First-principles data

PET-OMat-S (machine-learned potential) predicts that GeSb2Se2Te2 (R-3m) (+2% biaxial strain in the (10-10) plane) has a lowest zone-center optical phonon frequency (negative if imaginary) of -41.32 1/cm.
PET-OMAD-S (machine-learned potential) predicts that Cs2Ca2AsSb (P4mm) has a lowest zone-center optical phonon frequency (negative if imaginary) of 40.55 1/cm, a directionally averaged lattice thermal conductivity κ_L at 300 K of 0.936 W/m-K, a lattice thermal conductivity perpendicular to the c axis at 300 K of 1.179 W/m-K, a c-axis lattice thermal conductivity at 300 K of 0.450 W/m-K and an average κ_L at 300 K (isotopically pure) of 0.948 W/m-K.
HSE06 gives Ba3HfZr2O9 (P-3m1) (under +2.25% shear between [0001] and [11-20]) a lowest zone-center optical phonon frequency (negative if imaginary) of 84.57 1/cm.
r2SCAN predicts that In6PAs5 (P-4m2) has a lowest zone-center optical phonon frequency (negative if imaginary) of 40.44 1/cm, a directionally averaged lattice thermal conductivity κ_L at 300 K of 22.49 W/m-K, a lattice thermal conductivity perpendicular to the c axis at 300 K of 24.39 W/m-K and an average κ_L at 300 K (isotopically pure) of 22.53 W/m-K.
r2SCAN predicts that K3TaSeTe3 (R3m) (+1.6% uniaxial strain along [1-100]) has a lowest zone-center optical phonon frequency (negative if imaginary) of 45.46 1/cm.
HSE06 gives V2Ni (Fmmm) (biaxial ε_∥ = -1%, (010) plane) a lowest zone-center optical phonon frequency (negative if imaginary) of 127.5 1/cm.
LDA gives ordered Ge0.6Si0.4 (R-3m) (biaxial ε_∥ = +4.5%, (0001) plane) a lowest zone-center optical phonon frequency (negative if imaginary) of 53.67 1/cm.
MACE-MPA-0 (machine-learned potential) gives Hf4RhZn (P4/mmm) (+3% biaxial strain in the (001) plane) a lowest zone-center optical phonon frequency (negative if imaginary) of 57.94 1/cm.